{"formula": "Bi2MoO6", "sg": "Aea2", "xc": "r2SCAN, static, by perturbation theory", "static powder SHG coefficient [pm/V]": 7.81, "static-limit second-order nonlinear coefficient d for identical polarisations at the optimum orientation [pm/V]": 9.66}
{"formula": "metavanadic acid", "sg": "Cc", "xc": "r2SCAN, static, by perturbation theory", "static powder SHG coefficient [pm/V]": 25.59, "static-limit second-order nonlinear coefficient d for identical polarisations at the optimum orientation [pm/V]": 35.76}
{"formula": "LiBe2H3I2", "sg": "P321", "xc": "r2SCAN, static, by perturbation theory", "static powder SHG coefficient [pm/V]": 0.16, "largest static nonlinear optical coefficient d for parallel polarisations [pm/V]": 0.23}
{"formula": "potassium triselenide", "sg": "Cmc21", "xc": "PBEsol, static, by perturbation theory", "static powder SHG coefficient [pm/V]": 546.22, "largest static nonlinear optical coefficient d for parallel polarisations [pm/V]": 931.75}
{"formula": "ZnAu2Cl4", "sg": "I-4", "xc": "r2SCAN, static, by perturbation theory", "static powder SHG coefficient [pm/V]": 11.12, "static-limit second-order nonlinear coefficient d for identical polarisations at the optimum orientation [pm/V]": 15.20}
{"formula": "Na2PbSnF6", "sg": "R3", "xc": "r2SCAN, static, by perturbation theory", "static powder SHG coefficient [pm/V]": 1.38, "static-limit second-order nonlinear coefficient d for identical polarisations at the optimum orientation [pm/V]": 1.98}
{"formula": "Zn4Si2O7(OH)2·H2O", "sg": "Imm2", "xc": "r2SCAN, static, by perturbation theory", "static powder SHG coefficient [pm/V]": 0.30, "static-limit second-order nonlinear coefficient d for identical polarisations at the optimum orientation [pm/V]": 0.69}
{"formula": "Li6TiSi2O9", "sg": "Cmc21", "xc": "r2SCAN, static, by perturbation theory", "static powder SHG coefficient [pm/V]": 0.81, "static-limit second-order nonlinear coefficient d for identical polarisations at the optimum orientation [pm/V]": 1.96}
{"formula": "KNbO2(OH)2", "sg": "Ama2", "xc": "r2SCAN, static, by perturbation theory", "static powder SHG coefficient [pm/V]": 5.89, "static-limit second-order nonlinear coefficient d for identical polarisations at the optimum orientation [pm/V]": 12.70}
{"formula": "rubidium niobate", "sg": "R3m", "xc": "PBEsol, static, by perturbation theory", "static powder SHG coefficient [pm/V]": 22.58, "largest static nonlinear optical coefficient d for parallel polarisations [pm/V]": 29.34}
{"formula": "Y2AlNbO7", "sg": "Cm", "xc": "r2SCAN, static, by perturbation theory", "static powder SHG coefficient [pm/V]": 1.64, "static-limit second-order nonlinear coefficient d for identical polarisations at the optimum orientation [pm/V]": 3.65}
{"formula": "Ca2BiVO6", "sg": "Cmc21", "xc": "r2SCAN, static, by perturbation theory", "static powder SHG coefficient [pm/V]": 1.88, "static-limit second-order nonlinear coefficient d for identical polarisations at the optimum orientation [pm/V]": 3.97}
{"formula": "KAlTiO4", "sg": "Pnn2", "xc": "PBEsol, static, by perturbation theory", "static powder SHG coefficient [pm/V]": 2.03, "largest static nonlinear optical coefficient d for parallel polarisations [pm/V]": 3.07}
{"formula": "RbTiO(BO3)", "sg": "P3", "xc": "r2SCAN, static, by perturbation theory", "static powder SHG coefficient [pm/V]": 9.36, "static-limit second-order nonlinear coefficient d for identical polarisations at the optimum orientation [pm/V]": 14.68}
{"formula": "LiGaTiS4", "sg": "I-4", "xc": "r2SCAN, static, by perturbation theory", "static powder SHG coefficient [pm/V]": 34.35, "largest static nonlinear optical coefficient d for parallel polarisations [pm/V]": 46.93}
{"formula": "orthorhombic magnesium silicon nitride", "xc": "r2SCAN, static, by perturbation theory", "static powder SHG coefficient [pm/V]": 0.99, "static-limit second-order nonlinear coefficient d for identical polarisations at the optimum orientation [pm/V]": 1.54}
{"formula": "SnB2O3F2", "sg": "P31m", "xc": "r2SCAN, static, by perturbation theory", "static powder SHG coefficient [pm/V]": 1.22, "static-limit second-order nonlinear coefficient d for identical polarisations at the optimum orientation [pm/V]": 1.72}